First-principles data

* Hf4MoPd (space group P4/mmm), Y substituting for Hf (next to 9 Hf, 1 Mo and 4 Pd), 1 in 16: DFT (PBEsol) substitutional energy 0.36 eV
* americium(III) oxybromide (AmOBr), point defect Y_Am in a sheet, Y doping level: 25%: HSE06 hybrid DFT total spin moment ms of the cell 18 μ_B, largest local magnetic moment (spin contribution) 5.358 μ_B
* MoHfSb4 (010) surface (space group Cm), t_film = 9.0 Å: PET-MAD-S 1.6 (machine-learned potential) E_surf 1.26 J/m2
* beta-KP2SbSe6, point defect Se_Sb×, supercell of 40 atoms: r²SCAN+D3(BJ) total spin moment ms of the cell 1 μ_B, largest local magnetic moment (spin contribution) 0.276 μ_B
* NbRuCu4 (space group F-43m): MVS DOS within ~0.4 eV of EF 0.575 states/eV per atom
* antimony oxysulfide (Sb2OS2) (space group Cmc21), (100) surface, t_film = 7.7 Å: HSE06 hybrid DFT nearest-neighbor distance averaged over all atoms 2.158 angstrom, distance between the top and bottom atomic planes of the slab 6.967 angstrom, smallest interatomic separation 1.932 angstrom
* Sn2V2NbS10 (space group P-3m1): r²SCAN+D3(BJ) lattice parameter a 3.467 angstrom, cell length c 29.00 angstrom
* GaCo2CrC (space group P4/mmm), point defect Ga_Co×, supercell of 30 atoms: DFT (PBEsol) average outward displacement of the defect's nearest neighbors 0.061 angstrom, largest displacement of a host atom 0.121 angstrom
* NiPdCo6 (space group P3m1): r²SCAN+rVV10 total magnetic moment per atom 1.50 μ_B/atom
* ordered Hg0.4Zn0.6Te (space group Cm): EV93 calculated band gap 0.72 eV
* La6CN2O3 (space group C2/m): DFT (PBEsol) DOS within ~0.4 eV of EF 0.260 states/eV per atom
* Al10Nb3Ti3 (space group Cmmm): HISS DOS within ~0.4 eV of EF 0.332 states/eV per atom
* Ir4TaMg3 (space group P4/mmm), point defect Ni_Ir, sublattice concentration 1/16: r2SCAN meta-GGA (remark: doubtful: it includes the strain energy of another functional's geometry) substitutional energy 0.87 eV
* BiAu (space group Fddd): HISS calculated band gap 0.00 eV
* Zr3Co4Ge2Si2 (space group Immm), neutral Co-on-Ge antisite, 33-atom cell: HISS DOS within ~0.4 eV of EF 0.329 states/eV per atom
* ordered TiSi0.5Ge1.5 (space group C222), point defect V_Si×, supercell of 36 atoms: DFT (PBEsol) DOS within ~0.4 eV of EF 0.481 states/eV per atom